First-principles data

Crystal; Space group; Functional; Lowest optical phonon frequency at Γ [1/cm]; Highest Γ-point phonon frequency without LO–TO splitting [1/cm]
PbNb₂CCl₂; #164; r2SCAN+rVV10; -17; 693